Computed values

Crystal; Symmetry; Case; Method; Remark; Result
hcp Sn; P63/mmc; -; r2SCAN; -; "DOS within ~0.2 eV of E_F 0.485 states/eV per atom; mean Fermi velocity ⟨v_F⟩ 13.53 10⁵ m/s; energy difference ΔE with respect to the I4/mmm phase 6.42 meV per atom"
face-centered cubic Cu; -; -; LDA; -; "DOS within ~0.2 eV of E_F 0.288 states/eV per atom; mean Fermi velocity ⟨v_F⟩ 11.86 10⁵ m/s"
FeMnPdNi; Pmmm; -1% uniaxial strain along [010]; PBE; -; "DOS within ~0.2 eV of E_F 1.042 states/eV per atom; mean Fermi velocity ⟨v_F⟩ 3.111 10⁵ m/s; spin polarisation in the vicinity of the Fermi level -55.57 %; maximum local spin moment 3.481 Bohr magnetons; strain-induced change in total energy 0.356 meV per atom; uniaxial stress (tension positive) -0.832 GPa"
Mo1 Ru1; P-6m2, #187; pressure: 2.5 GPa; rev-vdW-DF2; -; "DOS within ~0.2 eV of E_F 0.918 states/eV per atom; mean Fermi velocity ⟨v_F⟩ 5.083 10⁵ m/s"
NaCl-type InSe; -; -; r2SCAN; -; DOS within ~0.2 eV of E_F 0.484 states/eV per atom
Ba2 Ir1 O6 Ta1; P4/mmm, #123; +4.5% biaxial strain in (001), no Poisson relaxation; PBEsol; -; "DOS within ~0.2 eV of E_F 0.415 states/eV per atom; strain-induced change in total energy 64.85 meV per atom; average in-plane stress (tensile positive) 15.33 GPa"
Bi2 Sb1 Te3; P-3m1, #164; -1.6% equibiaxial strain in (0001); LDA; -; DOS within ~0.2 eV of E_F 0.718 states/eV per atom
AgGaHf2O6; P4/mmm; on the lattice of AgGaTi2O6; PBEsol; -; DOS within ~0.2 eV of E_F 0.330 states/eV per atom
Ga1 Mn6 Sn1; P-6m2, #187; spin-paired calculation; MS2; -; DOS within ~0.2 eV of E_F 1.869 states/eV per atom
rock salt NbC; -; -; PBE; -; "DOS within ~0.2 eV of E_F 0.371 states/eV per atom; mean Fermi velocity ⟨v_F⟩ 8.021 10⁵ m/s"
Fe1 Ni3 Pd3 Pt1; P-4m2, #115; -; r2SCAN; -; "DOS within ~0.2 eV of E_F 0.777 states/eV per atom; spin polarisation in the vicinity of the Fermi level -58.92 %; maximum local spin moment 3.297 Bohr magnetons"
Hf1 N2 Ti1; P-6m2, #187; -; PW91; -; DOS within ~0.2 eV of E_F 0.271 states/eV per atom
Ge1 Hf1 Ni1 Si1; Pmn21, #31; -; AM05; -; DOS within ~0.2 eV of E_F 0.315 states/eV per atom
C1 Hf1 N1 Zr1; Cm, #8; -; r2SCAN; -; DOS within ~0.2 eV of E_F 0.225 states/eV per atom
L10 PtZn; P4/mmm, #123; -; LDA; -; "DOS within ~0.2 eV of E_F 0.211 states/eV per atom; mean Fermi velocity ⟨v_F⟩ 11.37 10⁵ m/s"
F2 Li1 Mg1; P4/mmm, #123; pressure: 10 GPa; LDA; -; "DOS within ~0.2 eV of E_F 0.203 states/eV per atom; mean Fermi velocity ⟨v_F⟩ 4.630 10⁵ m/s"
Al1 La2 Mn1 O6; P4/mmm, #123; pressure: 5 GPa; PBE; doubtful; "DOS within ~0.2 eV of E_F 0.180 states/eV per atom; spin polarisation in the vicinity of the Fermi level -40.25 %; maximum local spin moment 3.123 Bohr magnetons"
TiS2; P-3m1; -; PBE+D3(BJ); -; "DOS within ~0.2 eV of E_F 0.184 states/eV per atom; mean Fermi velocity ⟨v_F⟩ 3.364 10⁵ m/s"
La3Ag; P63/mmc; -; LDA; -; DOS within ~0.2 eV of E_F 1.313 states/eV per atom
Mo1 O4 W1; I-4m2, #119; pressure: 5 GPa; rSCAN; -; DOS within ~0.2 eV of E_F 0.295 states/eV per atom
Y2PTe2S; P-3m1; -; LDA; -; DOS within ~0.2 eV of E_F 1.081 states/eV per atom
In5 Sn1; R32, #155; +2% biaxial strain in (0001), no Poisson relaxation; r2SCAN+rVV10+SOC; doubtful: the k-mesh, or the interpolation on it, may be too coarse; DOS within ~0.2 eV of E_F 0.483 states/eV per atom
cubic BaFeO3; Pm-3m, #221; -; PBEsol; -; "DOS within ~0.2 eV of E_F 0.231 states/eV per atom; spin polarisation in the vicinity of the Fermi level -22.74 %"
TaWS2Se2; P3m1; -; r2SCAN+rVV10; -; DOS within ~0.2 eV of E_F 0.407 states/eV per atom